{"compound": "gamma-Ge3N4", "space_group": "Fd-3m", "system": "Be_Ge (6-fold site), 1 in every 12 substituted", "method": "r2SCAN+rVV10", "remark": "doubtful: it includes the strain energy of another functional's geometry", "substitution energy E_sub [eV]": 1.06}
{"compound": "AgAl6", "space_group": "R-3m", "system": "Pb_Ag, 1 in every 4 substituted", "method": "PET-OMat-S (machine-learned potential)", "substitution energy E_sub [eV]": 1.42}